Simulation summary

* double perovskite barium zinc tungstate, -1.2% axial strain in the [110] direction: DFT-PBEsol mass per unit volume 7.815 g/cm3, average distance from each atom to its closest neighbor 2.125 Å, smallest first-neighbour distance of oxygen 1.927 Å, longest O bond length in the first coordination shell 2.141 Å, average transverse strain 0.371 %